According to HSE06 ΔSCF on r2SCAN geometries, Al on Si's site next to P on Si's site in 4H-SiC (space group P63mc) (4H polytype, charge 0, on the Si site with 4 C at 1.88 to 1.89 Å, atom: P with 4 C at 1.77 to 1.83 Å, part of the defect) (remark: such values missed their lab check, which had only other elements) has a core-level P 2p binding-energy shift (relative to P on Si's site at charge +1) of -0.49 eV.
At the PBE0-D3(BJ)/SMD//B3LYP-D4 level, neutral Si–O bond hydrolysis in SiF3–OSiH3 (SiO2 cluster model) in water (2 further explicit waters, in pure water, associative path) (remark: this method missed its lab check; no saddle was found, so a constrained structure stands in for it) shows a Gibbs energy of the first transition state relative to the separated reactants (Si-O forms, 25 °C) of 24.3 kJ/mol.
At the HSE06 on r2SCAN+rVV10 geometries level, polar α-In2Se3-type monolayer Ga2Se3 carrying a GaSe-type InS monolayer on top (1×1 on 1×1 cells, the polar layer strained to fit, the polar layer's dipole towards GaSe-type InS, which lies on its fourfold side) (remark: not checked against measurements) shows a calculated band gap of 1.26 eV.
At the PBE0-D3(BJ)//ωB97X-D3(BJ) level, the gas-phase dissociative ionization e⁻ + Pt(CO)2(PMe3) → Pt(CO)2 + PMe3⁺ + 2 e⁻ (remark: not checked against measurements) shows a thermochemical threshold energy at 0 K of 9.11 eV.
At the ωB97X-D3(BJ) level, the reactant complex of the gas-phase protolysis WOF4 + (CH3)2NNH2 → WO(CH3N(CH3)NH)F3 + HF (singlet) shows an entropy at 298 K and 1 bar relative to the separated reactants of -176.2 J/(mol K) and a total Hirshfeld charge on the first reactant's atoms of -0.18 e.
According to r²SCAN, interstitial H near the interface of pseudomorphic Si on Si0.75Ge0.25(001) (4.1 Å into the Si0.75Ge0.25 from interface 1, bonded to 2 Si at charge +1, bonded to 1 Si at charge -1) (remark: one site in one model; the same calculation in HSE06 missed its lab check) has an effective correlation energy U (charge 0) of -0.23 eV.
At the RPBE//rev-vdW-DF2 level, CH2OH* on Ir(211) at an acac precoverage of 1.6 nm⁻² (1.82 nm² cell, acac: acetylacetonate) (remark: the same calculation in rev-vdW-DF2 missed its lab check on clean surfaces; an adsorbed state may be short-lived; the layer has a lower arrangement that the search missed; the search may have missed a lower arrangement of the layer; the clean surface's cell may differ in width) shows a change in adsorption energy from the clean surface (positive if weaker) of 0.12 eV.
According to PBEsol, tetragonal (P42/nmc) ZrO2 with Al on 12.5% of the cation sites and compensating vacancies on 3.12% of the O sites (clamped to the polar phase's (111) plane at 0% biaxial strain, in its own lowest orientation, one quasi-random Zr28Al4O62 cell) (remark: not checked against measurements; the tetragonal cell is distorted, and is tetragonal only on average) has a shortest edge of the pseudocubic cell of 5.037 Å, a middle edge of the pseudocubic cell of 5.074 Å and a longest edge of the pseudocubic cell of 5.179 Å.
At the optB88-vdW//rev-vdW-DF2 level, CH3CH2CHC adsorbed on Al/Cu-terminated θ-CuAl2(101) (remark: the same calculation in rev-vdW-DF2 missed its lab check) shows a formation energy (against CH4(g) and H2(g)) of 3.65 eV.
According to rev-vdW-DF2//r2SCAN+rVV10, the reaction O-P(NMe2)2* + H2O → O-P(NMe2)(OH)* + HNMe2 (co-reactant's ligand exchange; following O-H* + P(NMe2)3 → O-P(NMe2)2* + HNMe2; the grafted P is bonded to one O of the surface) on (101) face of α-cristobalite (SiO2) bearing 4.9 single silanols (≡Si–OH) per square nanometre (1.63 nm² cell) (remark: r2SCAN+rVV10 missed its lab check on barriers; a higher saddle may lie on the way; a lower path may exist) has an activation barrier (from the adsorbed state) of 1.48 eV, a transition-state energy (relative to the separated reactants) of 0.72 eV and a reverse barrier (from the adsorbed products) of 1.52 eV.
At the binary-encounter-Bethe (BEB) theory on Hartree-Fock orbitals with an ωB97M-V threshold level, gaseous Bi(OH)3 (name: trihydroxobismuth) (remark: this method missed its lab check) shows a peak total electron-impact ionization cross section of 8.99 Å².
According to r2SCAN+rVV10//rev-vdW-DF2, AlHCl2 adsorbed on the Al-terminated Ni2Al3(10-11) surface (remark: the same calculation in rev-vdW-DF2 missed its lab check on binding energies) has a harmonic free energy of adsorption at 10 Pa (200 °C) of -1.22 eV, a harmonic free energy of adsorption at 10 Pa (300 °C) of -0.96 eV and a harmonic free energy of adsorption at 10 Pa (400 °C) of -0.71 eV.
According to LAK on r2SCAN geometries, an O atom (bonded to 3 Ga; 2.79 Å from the defect) at an O vacancy holding one H (charge +1; as H on metal; the missing O was bonded to 1 In, 1 Ga and 1 Zn; nearest metals Ga at 1.9 Å, In at 2.2 Å, Zn at 2.2 Å, Ga at 3.4 Å and Ga at 3.6 Å) in amorphous phase of In-Ga-Zn-O with 1:4:1 cation stoichiometry (remark: such values missed their lab check; a learned potential made the glass) has a quadrupole coupling C_Q of ¹⁷O of 4.95 MHz.
According to HISS, a pair made of an Au substitutional and a Se substitutional in diamond cubic silicon (net spin 2 μB at charge +1 and 1 μB at charge 0) (remark: the spin is unsure; from an extrapolated curve; such barriers missed their lab check, and real ones can be far lower) has a classical capture barrier from the configuration-coordinate curves (electron capture at charge +1) of 0.54 eV and a classical capture barrier from the configuration-coordinate curves (hole capture at charge 0) of 0.34 eV.
According to r²SCAN, the 11 non-hydroxyl O atoms (those within 4 Å of the defect) at interstitial H (charge -1; as a hydroxyl; nearest metals Zn at 2.3 Å, Zn at 2.4 Å, In at 2.5 Å, Zn at 2.7 Å and Ga at 2.8 Å) in amorphous phase of In-Ga-Zn-O with 5:1:3 cation stoichiometry (remark: not checked against measurements; a learned potential made the glass; the structure isn't a minimum in HSE06; it may ionize in a larger cell; metals trap two of the electrons, and in HSE06 such forms are almost never as stable as charge +1; includes a lasting rearrangement of the glass; without the cell's charged background, about 0.2 eV higher per unit of positive charge) has a mean initial-state O 1s binding-energy shift (relative to the same atoms without the defect) of -0.20 eV.
At the RPBE on rescaled r2SCAN geometries level, B trapped at a vacancy of N in Ta2N (space group P-31m) (the lowest of the inequivalent N sites, B next to 6 Ta, including the vacancy's formation, B taken from α-rhombohedral B, removed N referred to the pure element) (remark: not checked against measurements) shows a solution energy (without zero-point energy) of 0.71 eV.
According to r²SCAN, a Si dangling bond (backed by two Si and one Ge, a centre of the Pb family) with added SH near the interface of SiO2 on Si0.75Ge0.25(001) strained to Si (0.9 Å into the Si0.75Ge0.25 from interface 1) (remark: one site in one model; the site was built around H, so may be tight; a lower structure may be missing; its depth differs with its charge; not checked against measurements) has a passivation reaction energy (negative if exothermic) exchanging atoms with orthorhombic S8 and H2 molecules (Fermi level at mid-gap of Si0.75Ge0.25) of -1.57 eV and a passivation reaction energy (negative if exothermic) from H2S, releasing 1/2 H2 (Fermi level at mid-gap of Si0.75Ge0.25) of -1.29 eV.
At the B3LYP-D4/C-PCM level, the aqueous cleavage of the Hf-O bond of Hf(OH)3-OHf(OH)3 (a cluster model of HfO2) by acid hydrolysis with H3O⁺ (4 further explicit waters, etchant at 1 mol/L, hydrolysis) (remark: this method missed its lab check; the metal has fewer neighbors than in many solids, so may react far more easily than its film; the metal may hold too few waters; ωB97M-V's barriers on metals are below measured ones; forms with a further bridge, which can be much lower, were left out) shows a Gibbs energy rise at 25 °C (between the two points that set ωB97M-V's barrier) of 50.2 kJ/mol.
According to RPBE at r2SCAN's lattice, a pair made of Zr replacing In and the O self-interstitial in bixbyite indium oxide (space group Ia-3, cubic) (charge -1, C1 symmetry, local vibrational mode: the 2nd highest of 5) (remark: its lab check passed, but had no case like this) has a harmonic wavenumber (80-site cell, one k-point) of 696 cm-1.
According to PBEsol, the band of the rock of CH3 bonded to Si (the highest in wavenumber of 3 such; one mode per cell) at the reacting site after the step O-H* + O-SiMe2(NMe2)* → (O)2SiMe2* + HNMe2 (earlier: SiMe2(NMe2)2 binds at O-H and loses NMe2 as HNMe2) on hydroxylated α-Al2O3(0001) slab bearing 15.3 bridging OH per square nanometer of surface (1.4 nm² cell) (remark: such values missed their lab check in r2SCAN+rVV10; the product may have lower forms) has a harmonic wavenumber of 821 cm-1.
At the HSE06 level, Ti on Y's site in cubic Y2O3 (space group Ia-3) (on the Y site with 6 O neighbours at a mean 2.28 Å, net spin 0 μB at charge +1 and 1 μB at charge 0) shows a mass-weighted displacement ΔQ between the charge states (+1/0) of 1.62 amu^½ Å and a largest displacement of an atom between the charge states (+1/0) of 0.14 Å.
According to PBEsol, La-doped ferroelectric orthorhombic HfO2 (Pca2_1, 12.5% of cation sites) with charge-compensating vacancies on 3.12% of the O sites and the dopants successively filling adjacent cation planes perpendicular to the a axis (stress-free, Hf28La4O62 cell, lowest unconstrained path found for polarization reversal in 32 formula units) (remark: not checked against measurements) has a switching barrier of 52.7 meV per formula unit.
According to TASK, Zn on Hf's site near the interface of amorphous HfO2 on amorphous InGaZn4O7 (1.1 Å into the amorphous HfO2 from interface 2, at a site bonded to 6 O) (remark: one site in one model; involves a charge at which the stack's own anions bond to each other; not converged with the cell's size; the same calculation in HSE06 missed its lab check) has an effective correlation energy U (charge -1) of 0.07 eV.
At the HSE06 level, a pair made of La replacing Hf and S replacing O in monoclinic hafnium oxide (space group P2_1/c, monoclinic) (charge 0, spin 1/2, on the O site with 3 Hf at a mean 2.08 Å, about C1 symmetry, nucleus: O with 3 Hf at 2.10 to 2.15 Å, 2.55 Å from the atom with the most spin) (remark: this charge is never the stable one) shows an isotropic ¹⁷O hyperfine coupling a of -10.7 MHz, an axial ¹⁷O hyperfine coupling b (A∥ = a + 2b) of -6.63 MHz, a net spin on the atom (in its Voronoi cell) of 0.040 electrons, a net s spin on the atom (in its PAW sphere) of 0.002 electrons and a net p spin on the atom (in its PAW sphere) of 0.032 electrons.